Calculated properties

crystal & space group & theory & result \\
\hline
MoSrF6 & R-3 & LDA+SOC & D(E) averaged from about 0.2 eV below to about 0.2 eV above E_F 0.916 states/eV per atom; maximum atom-resolved spin moment 1.651 Bohr magnetons; largest orbital moment magnitude on any atom 0.327 Bohr magnetons \\
AuRh2Ge & P4/mmm & r²SCAN+rVV10 & D(E) averaged from about 0.2 eV below to about 0.2 eV above E_F 0.616 states/eV per atom; average Fermi velocity 3.196 10⁵ m/s \\
Bi2ZrCu2 & P-3m1 & DFT-HSE06 & D(E) averaged from about 0.2 eV below to about 0.2 eV above E_F 0.290 states/eV per atom \\
ZnZr2C & R-3m & LAK & D(E) averaged from about 0.2 eV below to about 0.2 eV above E_F 0.340 states/eV per atom; average Fermi velocity 4.802 10⁵ m/s \\